Within PBE, CuInAl (#216) is found to have a lattice parameter a of 6.096 Å, a theoretical density of 6.022 g/cm^3, an avg. NN distance rNN of 2.639 Å and a minimum distance between any two atoms of 2.639 Å. Within PBE, a (001)-oriented surface of rutile HfO2 (slab thickness = 4.8 Å) is found to have an E_vac − E_VBM of 4.76 eV.